| Crystal | Space group | Theory | Calculated bandgap [eV] |
|---|---|---|---|
| Ru4AgGa5 | P4/mmm | GGA-PBEsol | 0.00 |